Ni$_6$GaAl$_5$ [Cmmm] by DFT (r2SCAN) -> N_3d(E$_F$) of Ni in states/(eV·Ni atom) 0.45, N_4s(E$_F$) of Ga in states/(eV·Ga atom) 0.046, N_4p(E$_F$) of Ga in states/(eV·Ga atom) 0.24, N_3p(E$_F$) of Al in states/(eV·Al atom) 0.23